Calculations on Pb2Bi2Te5 [P-3m1, trigonal] with rVV10 yield a lowest optical phonon frequency at Γ (imaginary shown as negative) of 23.84 cm-1.
Calculations on CdZn4S5 [R3m] with GGA-PBEsol yield a lowest optical phonon frequency at Γ (imaginary shown as negative) of 39.05 cm-1.
With PET-MAD-S 1.6 (machine-learned potential), we obtain for Al2AsN [P4/mmm, tetragonal] (-3% [100] uniaxial strain) a lowest optical phonon frequency at Γ (imaginary shown as negative) of -355.0 cm-1.
Calculations on Ca2ScMnBi4 [P-4m2] with PET-OMat-S (machine-learned potential) yield a lowest optical phonon frequency at Γ (imaginary shown as negative) of -26.20 cm-1.
Calculations on Au2AgIn [P3m1, trigonal] with SevenNet-l3i5 (machine-learned potential) yield a lowest optical phonon frequency at Γ (imaginary shown as negative) of 37.85 cm-1.
With LDA, we obtain for Ta3Mo [P4/mmm, tetragonal] (under biaxial strain of -2.25% in the (001) plane, other dimensions fixed) a lowest optical phonon frequency at Γ (imaginary shown as negative) of 137.1 cm-1.
With SevenNet-0 (machine-learned potential), we obtain for BaZnFeH6 [F-43m, cubic] a lowest optical phonon frequency at Γ (imaginary shown as negative) of -576.2 cm-1.
With GGA-PBEsol, we obtain for magnesium silicon nitride [P3m1, trigonal] (under 12 GPa pressure) a lowest optical phonon frequency at Γ (imaginary shown as negative) of 191.4 cm-1 and a relative permittivity εr (electronic contribution, averaged over directions) of 4.623.
With GGA-PBEsol, we obtain for Al3P2As [Imm2, orthorhombic] (fixed Ga3P2As cell) a lowest optical phonon frequency at Γ (imaginary shown as negative) of 103.3 cm-1, a relative permittivity εr (electronic contribution, averaged over directions) of 8.681 and a long-wavelength refractive index n∞ averaged over polarisation directions of 2.946.
Calculations on IrAgRuAl9 [P4mm] with MACE-MPA-0 (machine-learned potential) yield a lowest optical phonon frequency at Γ (imaginary shown as negative) of 40.59 cm-1.
Calculations on TiTa3Co8 [P3m1, trigonal] with EAM (force field) yield a lowest optical phonon frequency at Γ (imaginary shown as negative) of 55.46 cm-1.
Calculations on Cs2Ag2TiTe4 [P42/mcm] with GGA-PBEsol yield a lowest optical phonon frequency at Γ (imaginary shown as negative) of 25.56 cm-1.
Experiment gives unstrained HfS2 (CdI2 type, P-3m1) an electronic permittivity of 5.3 (in the basal plane, 298 K, infrared reflectance). Experiment gives unstrained HfS2 (P-3m1) a refractive index of 2.49. With PBE+D3(BJ), we obtain for 1T-hafnium disulfide ((0001) plane strained biaxially by -1%) a lowest optical phonon frequency at Γ (imaginary shown as negative) of 153.2 cm-1, a relative permittivity εr (electronic contribution, averaged over directions) of 9.382 and a long-wavelength refractive index n∞ averaged over polarisation directions of 3.063.
With SevenNet-l3i5 (machine-learned potential), we obtain for TmMn2B2C [I4/mmm, tetragonal] (remark: doubtful: it relaxed to a cell whose proportions differ from the given one's by over 8%) a lowest optical phonon frequency at Γ (imaginary shown as negative) of 34.86 cm-1.
With CHGNet 0.3.0+D3(BJ) (machine-learned potential), we obtain for indium monotelluride [R3m, rhombohedral] (fixed InSe cell) a lowest optical phonon frequency at Γ (imaginary shown as negative) of -31.23 cm-1.
With GGA-PBEsol, we obtain for TiRuIrAl [P4mm, tetragonal] ((110) plane strained biaxially by +3.6%) a lowest optical phonon frequency at Γ (imaginary shown as negative) of 116.2 cm-1.